At the r²SCAN+rVV10 level, PbInBSe4 in I-4 shows a magnetic moment per atom of 0.0 μ_B/atom. At the r²SCAN+rVV10 level, BeThN2 in R-3m shows a magnetic moment per atom of 0.0 μ_B/atom. According to optB86b-vdW, alpha-SnSe in Pnma has a magnetic moment per atom of 0.0 μ_B/atom. At the r2SCAN level, BaHBr in P4/nmm shows a magnetic moment per atom of 0.0 μ_B/atom. At the r²SCAN+rVV10 level, La2Os2I in P63/mmc shows a magnetic moment per atom of 0.0 μ_B/atom. At the r²SCAN+rVV10 level, CsGeI2Br in Pm shows a magnetic moment per atom of 0.0 μ_B/atom. At the r²SCAN+rVV10 level, ZnBeI4 in I-4 shows a magnetic moment per atom of 0.0 μ_B/atom. At the HSE06 level, ZnGa2AsP2H3Se in P21 shows a magnetic moment per atom of 0.0 μ_B/atom. According to r2SCAN, Tl2Ba3N4 in Pnna has a magnetic moment per atom of 0.0 μ_B/atom. At the r2SCAN level, SrZn2Ge2 in I4/mmm shows a magnetic moment per atom of 0.0 μ_B/atom. At the r2SCAN level, CeMgNi3Cu in R3m (remark: the magnetic order is undecided) shows a magnetic moment per atom of 0.0 μ_B/atom. At the PBEsol level, LiSrCo4P4 in P4/mmm shows a magnetic moment per atom of 0.0 μ_B/atom. At the r²SCAN+rVV10 level, Li4Zn5Si3 in P-6m2 shows a magnetic moment per atom of 0.0 μ_B/atom. According to r2SCAN, BiAlO3 in Amm2 has a magnetic moment per atom of 0.0 μ_B/atom. At the r2SCAN level, LuOF in R-3m shows a magnetic moment per atom of 0.0 μ_B/atom. According to PBE, Tl3SbS3 in R3m has a magnetic moment per atom of 0.0 μ_B/atom. At the r2SCAN level, CaAl2SiO6 in P21/c shows a magnetic moment per atom of 0.0 μ_B/atom. At the r²SCAN+rVV10 level, PbSnS2 in R3m shows a magnetic moment per atom of 0.0 μ_B/atom. At the r²SCAN+rVV10 level, YPoSe in Immm shows a magnetic moment per atom of 0.0 μ_B/atom. At the PBEsol level, ordered Rb0.5Na0.5TaO3 in Pmm2 shows a magnetic moment per atom of 0.0 μ_B/atom. At the r2SCAN level, Ag2CuSbS4 in Pmn21 shows a magnetic moment per atom of 0.0 μ_B/atom. At the r2SCAN level, ScAl2B6 in P6/mmm shows a magnetic moment per atom of 0.0 μ_B/atom. At the r2SCAN level, ScMgH4 in P4/mmm shows a magnetic moment per atom of 0.0 μ_B/atom. According to r2SCAN, Ag2Nb3TeS6 in Amm2 has a magnetic moment per atom of 0.0 μ_B/atom.